| Crystal | System | Functional | Remark | Result |
|---|---|---|---|---|
| β-Si3N4(0001) with 6.0 NH2 and 6.0 NH per nm² | surface N atom (bonded to 2 Si, and to Hf of the adsorbate; 1.5 Å below the adsorbate-free surface's top heavy atom) beside the adsorbed product of the step Hf-N-H* + TaCl5 → Hf-N-TaCl4* + HCl (earlier: HfCl4 binds at N-H and loses Cl as HCl, then NH3 replaces the grafted group's Cl with NH2, releasing HCl (three times)), coverage 0.67 per nm² | HSE06 ΔSCF on r2SCAN+rVV10 geometries | its lab check passed, but had no case like this; the product may have lower forms | core-level N 1s binding energy (from the vacuum level of the adsorbate-free surface, calibrated to one measured line) 399.75 eV; core-level N 1s binding-energy shift (relative to the substrate's own line) -0.69 eV |
| AlN(0001) with three NH₂ and one NH₃ per four outermost Al atoms, one on each | surface N atom (bonded to 4 Al; 2.5 Å below the surface's top heavy atom; one of 12 alike) | r2SCAN ΔSCF on r2SCAN+rVV10 geometries | its lab check passed, but had no case like this; the slab has an unscreened polarization field | core-level N 1s binding energy (from the vacuum level, calibrated to one measured line) 400.50 eV; final-state (screening) part of the N 1s shift (relative to the substrate's own line) 0.13 eV |
| α-cristobalite SiO2(101) with 4.9 single silanols per nm² | N atom (in a molecule with no bond to the surface; bonded to H and 2 Si; accepting an H bond from O) of intact adsorbed SiMe3(NHSiMe3), coverage 0.61 per nm² | r2SCAN ΔSCF on r2SCAN+rVV10 geometries | its lab check passed, but had no case like this | core-level N 1s binding energy (from the vacuum level of the adsorbate-free surface, calibrated to one measured line) 403.58 eV |
| Ru(0001) slab with H adatoms in threefold fcc sites at full monolayer coverage | N atom (in C11H24N3Zr, which has no bond to the surface; bonded to 2 C and Zr; one of 2 alike) of reacted ZrCp(NMe2)3 (turned into C11H24N3Zr (with H from the slab, with no bond to the surface)), surface coverage 0.99 nm⁻² | PBEsol ΔSCF on r2SCAN+rVV10 geometries | its lab check passed, but had no case like this; other products may be lower; the hole is probably overscreened in this small cell; a charge-transfer final state, so the main line may lie higher | core-level N 1s binding energy (from the Fermi level, calibrated to one measured line) 399.31 eV |